At the transition-state theory on optB88-vdW//r2SCAN+rVV10 (no better than guessing on published processes) level, the initial uptake of bis(2,4-dimethylpentadienyl)ruthenium after the inhibitor acetylacetone (enol) (100 Pa; a layer with a one-molecule gap in each cell wherever it stays) on bare Ru(0001) vs. a-SiO$_2$ (4.1 OH/nm²) (precursor at 10 Pa) (remark: r2SCAN+rVV10 missed its lab check on sticking probabilities; first steps on ideal surfaces, not a film's selectivity; one patch of a glass that a learned potential made; the slab has a lower form; this approach missed its lab check on selectivity; uptake on Ru(0001) may be too high; uptake on SiO2 is rough) shows a log10 uptake rate on Ru(0001) minus log10 uptake rate on SiO$_2$ at 250 °C of 1.8 and a log10 uptake rate on Ru(0001) minus log10 uptake rate on SiO$_2$ at 350 °C of 0.9.